DFT results

Within MS2, 1:2 ordered perovskite Ta2MgBa3O9 (at a pressure of 3 GPa) (remark: doubtful) is found to have a directionally averaged hole effective mass (harmonic mean) of 1.271 m0.
Cs4NaLiB2P4 (Cm) was studied in DFT-PBEsol, where its directionally averaged hole effective mass (harmonic mean) equals 1.273 m0 and its median optical transition energy equals 4.040 eV.
Experimentally, MnRbCl3 (phase not stated) has an ordered moment of 4.2 μB (for Mn, 4.2 K, from (102) magnetic line, neutron diffraction). cubic MnRbCl3 was studied in revTPSS, where its directionally averaged hole effective mass (harmonic mean) equals 1.209 m0 and its maximum atom-resolved spin moment equals 4.346 μB.
Within DFT-HSE06, Cs2H2Te (C2/c, #15) (+2% (010) biaxial strain, out-of-plane dimension fixed) (remark: doubtful) is found to have a directionally averaged hole effective mass (harmonic mean) of 2.459 m0.